formula	space group	theory	calculated bandgap energy [eV]
Li3Ti3V5Co8Si8	R3m, #160	r2SCAN	0.91
Pb2GeO4	P42/mbc, #135	HSE06	2.94
α-VO(SO4)	-	HSE06	3.73
Mg7MnScGa8Al7O32	P1, #1	HSE06	3.57
SrHf12S8	P2/m	r2SCAN	0.00
CoV3O9	C2/c, #15	HSE06	3.09
HgInAlS4	I-4, #82	HSE06+D3	2.81
In2SbSe2	P-3m1	HSE06	0.72